Computed values

When an O atom (of a hydroxyl; neighbours Ga at 1.84 Å (which has 4 O), In at 2.21 Å (6 O); H at 0.966 Å; 0.97 Å from the defect) at interstitial H (charge -1; as a hydroxyl; nearest metals Ga at 2.3 Å, In at 2.7 Å, In at 2.7 Å, Zn at 3.1 Å and In at 3.2 Å) in amorphous In-Ga-Zn oxide (In:Ga:Zn = 3:1:2) is calculated with r2SCAN (remark: not checked against measurements; a learned potential made the glass; metals trap two of the electrons, and in HSE06 such forms are almost never as stable as charge +1; includes a lasting rearrangement of the glass; without the cell's charged background, about 0.2 eV higher per unit of positive charge; with the core hole its sign may differ), the initial-state O 1s binding-energy shift (relative to its element's mean in the defect-free film) is 0.41 eV and the initial-state O 1s binding-energy shift (relative to the same atom without the defect) is 0.39 eV.
We ran r2SCAN on an O atom (neighbours Ga at 1.84 Å (which has 4 O), Ga at 1.89 Å (4 O), In at 2.25 Å (4 O), Zn at 2.44 Å (4 O); 2.61 Å from the defect) at an O vacancy holding two H (charge 0; as two H on metals; the missing O was bonded to 2 In and 1 Zn; nearest metals In at 2.1 Å, In at 2.5 Å, Zn at 2.5 Å, Zn at 2.6 Å and Zn at 3.7 Å) in InGaZnO4 in a low-density amorphous state at 4.75 g/cm³ (remark: not checked against measurements; a learned potential made the glass; with the core hole its sign may differ) and found that its initial-state O 1s binding-energy shift (relative to its element's mean in the defect-free film) is -0.01 eV and its initial-state O 1s binding-energy shift (relative to the same atom without the defect) is -0.66 eV.
We ran r2SCAN on an O atom (of a hydroxyl; neighbours Zn at 2.02 Å (which has 4 O), In at 2.21 Å (6 O), Zn at 2.27 Å (5 O); H at 0.990 Å; 0.99 Å from the defect) at interstitial H (charge +1; as a hydroxyl; nearest metals Zn at 2.4 Å, In at 2.5 Å, Zn at 2.6 Å, In at 2.6 Å and In at 2.7 Å) in amorphous In-Zn oxide (In:Zn = 1:1) (remark: not checked against measurements; a learned potential made the glass; without the cell's charged background, about 0.2 eV higher per unit of positive charge; with the core hole its sign may differ) and found that its initial-state O 1s binding-energy shift (relative to its element's mean in the defect-free film) is 0.59 eV and its initial-state O 1s binding-energy shift (relative to the same atom without the defect) is 0.69 eV.
We ran r2SCAN on an O atom (bonded to 1 In, 1 Ga and 1 Zn; 2.96 Å from the defect) at an O vacancy (charge 0; the missing O was bonded to 3 Ga; nearest metals Ga at 1.4 Å, Ga at 1.7 Å, Ga at 1.9 Å, Zn at 3.5 Å and Zn at 3.5 Å) in amorphous InGaZnO_x (In/Ga/Zn molar ratio 1/3/2) (remark: not checked against measurements; a learned potential made the glass; with the core hole its sign may differ) and found that its initial-state O 1s binding-energy shift (relative to its element's mean in the defect-free film) is -0.45 eV and its initial-state O 1s binding-energy shift (relative to the same atom without the defect) is -0.29 eV.
We ran r2SCAN on an O atom (bonded to 1 Ga and 2 Zn; 3.36 Å from the defect) at an O vacancy (charge +2; the missing O was bonded to 1 Ga and 2 Zn; nearest metals Zn at 2.5 Å, Zn at 2.5 Å, Ga at 2.9 Å, Ga at 3.1 Å and Ga at 3.4 Å) in amorphous Ga-Zn oxide (Ga:Zn = 1:2) (remark: not checked against measurements; a learned potential made the glass; includes a lasting rearrangement of the glass; without the cell's charged background, about 0.2 eV higher per unit of positive charge; with the core hole its sign may differ) and found that its initial-state O 1s binding-energy shift (relative to its element's mean in the defect-free film) is -0.07 eV and its initial-state O 1s binding-energy shift (relative to the same atom without the defect) is 0.02 eV.
We ran r2SCAN on an O atom (bonded to 3 In and 1 Zn; 2.39 Å from the defect) at an O vacancy (charge +2; the missing O was bonded to 3 In and 1 Zn; nearest metals In at 2.2 Å, In at 2.6 Å, Zn at 2.7 Å, In at 2.7 Å and In at 3.3 Å) in amorphous In-Ga-Zn oxide (In:Ga:Zn = 2:1:1) (remark: not checked against measurements; a learned potential made the glass; includes a lasting rearrangement of the glass; without the cell's charged background, about 0.2 eV higher per unit of positive charge; with the core hole its sign may differ) and found that its initial-state O 1s binding-energy shift (relative to its element's mean in the defect-free film) is 0.57 eV and its initial-state O 1s binding-energy shift (relative to the same atom without the defect) is 0.30 eV.
When an O atom (bonded to 3 Ga; 3.41 Å from the defect) at interstitial H (charge -1; as H on metal; nearest metals Ga at 1.6 Å, Ga at 2.2 Å, Ga at 2.5 Å, Ga at 2.6 Å and Ga at 3.2 Å) in glassy Ga2O3 is calculated with r2SCAN (remark: not checked against measurements; a learned potential made the glass; usually not the lowest form at this charge; includes a lasting rearrangement of the glass; without the cell's charged background, about 0.2 eV higher per unit of positive charge; with the core hole its sign may differ), the initial-state O 1s binding-energy shift (relative to its element's mean in the defect-free film) is -0.33 eV and the initial-state O 1s binding-energy shift (relative to the same atom without the defect) is -0.77 eV.
When an O atom (bonded to 3 Zn; to 4 Zn without the defect; 3.40 Å from the defect) at interstitial H (charge +1; as a hydroxyl; nearest metals Zn at 2.2 Å, Zn at 2.4 Å, Zn at 2.5 Å, Ga at 2.5 Å and In at 2.7 Å) in amorphous InGaZnO_x (In/Ga/Zn molar ratio 1/1/2) is calculated with r2SCAN (remark: not checked against measurements; a learned potential made the glass; without the cell's charged background, about 0.2 eV higher per unit of positive charge; with the core hole its sign may differ), the initial-state O 1s binding-energy shift (relative to its element's mean in the defect-free film) is -0.57 eV and the initial-state O 1s binding-energy shift (relative to the same atom without the defect) is -0.57 eV.
We ran r2SCAN on an O atom (bonded to 3 Zn; to 4 Zn without the defect; 3.25 Å from the defect) at an O vacancy (charge 0; the missing O was bonded to 1 Ga and 2 Zn; nearest metals Ga at 1.5 Å, Zn at 1.7 Å, Zn at 1.7 Å, Zn at 3.4 Å and Zn at 3.4 Å) in amorphous InGaZnO_x (In/Ga/Zn molar ratio 1/1/4) (remark: not checked against measurements; a learned potential made the glass; with the core hole its sign may differ) and found that its initial-state O 1s binding-energy shift (relative to its element's mean in the defect-free film) is -0.55 eV and its initial-state O 1s binding-energy shift (relative to the same atom without the defect) is -0.19 eV.
We ran r2SCAN on an O atom (bonded to 4 In; 2.93 Å from the defect) at an O vacancy holding one H (charge +1; as H on metal; the missing O was bonded to 3 In and 1 Zn; nearest metals In at 2.0 Å, In at 2.2 Å, Zn at 2.2 Å, In at 2.7 Å and In at 3.5 Å) in amorphous InGaZnO_x (In/Ga/Zn molar ratio 5/1/3) (remark: not checked against measurements; a learned potential made the glass; without the cell's charged background, about 0.2 eV higher per unit of positive charge; with the core hole its sign may differ) and found that its initial-state O 1s binding-energy shift (relative to its element's mean in the defect-free film) is 0.17 eV and its initial-state O 1s binding-energy shift (relative to the same atom without the defect) is 0.04 eV.
We ran r2SCAN on an O atom (neighbours In at 2.05 Å (which has 4 O), In at 2.11 Å (6 O), In at 2.13 Å (4 O); 2.97 Å from the defect) at an O vacancy holding one H (charge -1; as H on metal; the missing O was bonded to 2 In and 1 Ga; nearest metals In at 2.0 Å, In at 2.0 Å, In at 3.4 Å, In at 3.4 Å and In at 3.5 Å) in amorphous In-Ga mixed oxide with a molar In-to-Ga ratio of 3:1 (remark: not checked against measurements; a learned potential made the glass; metals trap two of the electrons, and in HSE06 such forms are almost never as stable as charge +1; without the cell's charged background, about 0.2 eV higher per unit of positive charge; with the core hole its sign may differ) and found that its initial-state O 1s binding-energy shift (relative to its element's mean in the defect-free film) is -0.55 eV and its initial-state O 1s binding-energy shift (relative to the same atom without the defect) is -0.71 eV.
We ran r2SCAN on an O atom (bonded to 3 In and 1 Zn; 2.59 Å from the defect) at an O vacancy holding one H (charge -1; as H on metal; the missing O was bonded to 3 In and 1 Ga; nearest metals In at 2.2 Å, In at 2.2 Å, Ga at 2.6 Å, In at 2.9 Å and In at 3.0 Å) in amorphous In-Ga-Zn oxide (In:Ga:Zn = 4:1:1) (remark: not checked against measurements; a learned potential made the glass; metals trap two of the electrons, and in HSE06 such forms are almost never as stable as charge +1; includes a lasting rearrangement of the glass; without the cell's charged background, about 0.2 eV higher per unit of positive charge; with the core hole its sign may differ) and found that its initial-state O 1s binding-energy shift (relative to its element's mean in the defect-free film) is 0.84 eV and its initial-state O 1s binding-energy shift (relative to the same atom without the defect) is 0.28 eV.
When an O atom (bonded to 1 In, 1 Ga and 1 Zn; to 2 In, 1 Ga and 1 Zn without the defect; 2.73 Å from the defect) at interstitial H (charge -1; as a hydroxyl; nearest metals Zn at 2.4 Å, Zn at 2.5 Å, In at 2.7 Å, Zn at 2.9 Å and Zn at 3.3 Å) in amorphous InGaZnO_x (In/Ga/Zn molar ratio 5/1/6) is calculated with r2SCAN (remark: not checked against measurements; a learned potential made the glass; it may ionize in a larger cell; metals trap two of the electrons, and in HSE06 such forms are almost never as stable as charge +1; without the cell's charged background, about 0.2 eV higher per unit of positive charge; with the core hole its sign may differ), the initial-state O 1s binding-energy shift (relative to its element's mean in the defect-free film) is -0.31 eV and the initial-state O 1s binding-energy shift (relative to the same atom without the defect) is -0.68 eV.
When an O atom (bonded to 4 Ga; 2.86 Å from the defect) at an O vacancy (charge +2; the missing O was bonded to 1 In and 2 Ga; nearest metals Ga at 2.1 Å, Ga at 2.3 Å, Ga at 2.5 Å, In at 2.9 Å and Ga at 2.9 Å) in amorphous InGaZnO_x (In/Ga/Zn molar ratio 1/4/1) is calculated with r2SCAN (remark: not checked against measurements; a learned potential made the glass; without the cell's charged background, about 0.2 eV higher per unit of positive charge; with the core hole its sign may differ), the initial-state O 1s binding-energy shift (relative to its element's mean in the defect-free film) is 0.75 eV and the initial-state O 1s binding-energy shift (relative to the same atom without the defect) is 0.34 eV.
We ran r2SCAN on an O atom (bonded to 1 In, 1 Ga and 2 Zn; 3.69 Å from the defect) at interstitial H (charge -1; as a hydroxyl; nearest metals Zn at 2.5 Å, In at 2.7 Å, Zn at 2.7 Å, In at 3.0 Å and Ga at 3.1 Å) in amorphous InGaZnO_x (In/Ga/Zn molar ratio 2/2/1) (remark: not checked against measurements; a learned potential made the glass; metals trap two of the electrons, and in HSE06 such forms are almost never as stable as charge +1; without the cell's charged background, about 0.2 eV higher per unit of positive charge; with the core hole its sign may differ) and found that its initial-state O 1s binding-energy shift (relative to its element's mean in the defect-free film) is -0.01 eV and its initial-state O 1s binding-energy shift (relative to the same atom without the defect) is -0.13 eV.